We ran r²SCAN on W2CrMn (Fm-3m) (on the lattice of V2CrMn) and found that its electronic DOS in a window of about ±0.2 eV centered on the Fermi energy is 0.655 states/eV per atom, its ⟨v_F⟩ is 3.993 10⁵ m/s, its arithmetic mean of the Voigt and Reuss shear moduli is 189.6 GPa, its Hill-averaged Young's modulus is 504.0 GPa, its c11 is 754.8 GPa and its c12 is 359.2 GPa.

When L12 Co3Ti (Pm-3m) (under biaxial strain of -3% in the (110) plane) is calculated with PBEsol (remark: doubtful), the electronic DOS in a window of about ±0.2 eV centered on the Fermi energy is 1.281 states/eV per atom and the energy relative to the unstrained structure is 16.88 meV per atom.

We ran AM05 on Al3AgCd4 (P4/mmm) and found that its electronic DOS in a window of about ±0.2 eV centered on the Fermi energy is 0.346 states/eV per atom.

When GaZn2Rh (P21/m) is calculated with PBEsol, the electronic DOS in a window of about ±0.2 eV centered on the Fermi energy is 0.386 states/eV per atom.

We ran HSE06 on SnPbGa2Rb2 (P4mm) (remark: doubtful) and found that its electronic DOS in a window of about ±0.2 eV centered on the Fermi energy is 0.214 states/eV per atom.

We ran HSE06 on Cu2Rh5 (Immm) and found that its electronic DOS in a window of about ±0.2 eV centered on the Fermi energy is 0.794 states/eV per atom.

When Sn5SiC4 (R3m) (at a pressure of 4 GPa) is calculated with MS-PBEl (remark: doubtful: the k-mesh, or the interpolation on it, may be too coarse), the electronic DOS in a window of about ±0.2 eV centered on the Fermi energy is 0.357 states/eV per atom.

When HfZrN2 (Pmmn) is calculated with MS2, the electronic DOS in a window of about ±0.2 eV centered on the Fermi energy is 0.302 states/eV per atom.

When USiS (P4/nmm) (under biaxial strain of +0.8% in the (001) plane) is calculated with LDA (VWN), the electronic DOS in a window of about ±0.2 eV centered on the Fermi energy is 1.711 states/eV per atom, the spin polarization near the Fermi level is 57.92 % and the maximum site-projected spin moment is 1.364 μ_B.

When YFeGe (P4/nmm) is calculated with PBEsol+SOC, the electronic DOS in a window of about ±0.2 eV centered on the Fermi energy is 1.031 states/eV per atom.

We ran PBEsol on Cu5Co3 (P4mm) and found that its electronic DOS in a window of about ±0.2 eV centered on the Fermi energy is 0.748 states/eV per atom, its spin polarization near the Fermi level is -56.88 % and its maximum site-projected spin moment is 1.611 μ_B.

When CaFeNiSi2 (I-4m2) (-3% biaxial strain in the (001) plane) is calculated with r2SCAN-L, the electronic DOS in a window of about ±0.2 eV centered on the Fermi energy is 0.426 states/eV per atom, the energy relative to the unstrained structure is 22.64 meV per atom and the avg. in-plane stress (+ = tension) is -8.052 GPa.

When AuFe4Ti5 (P4/mmm) is calculated with PBEsol, the electronic DOS in a window of about ±0.2 eV centered on the Fermi energy is 0.500 states/eV per atom.

We ran v2-sregTM on ZrHf3CN2 (R3m) (+4.5% strain applied along the [11-20] axis) and found that its electronic DOS in a window of about ±0.2 eV centered on the Fermi energy is 0.382 states/eV per atom.

We ran PBEsol on Ni6TiSi (P4/mmm) and found that its electronic DOS in a window of about ±0.2 eV centered on the Fermi energy is 0.403 states/eV per atom.

When Cu3Pt2 (R-3m) (in the unit cell of Co2Cu3) is calculated with HSE06, the electronic DOS in a window of about ±0.2 eV centered on the Fermi energy is 0.272 states/eV per atom.